DFT results

Q: What does r²SCAN give for a (100)-oriented Pd4Au3Al surface in #139 (10.2 Å thick film)?
A: The average nearest-neighbor distance is 2.665 angstrom, the vertical distance between the film's topmost and bottommost nuclei is 8.651 angstrom and the minimum distance between any two atoms is 2.575 angstrom.

Task: estimate the LDA result for a sheet of HfSHBr in R3m (1 layer).
Answer: mh* (harmonic average over directions) 0.575 m_0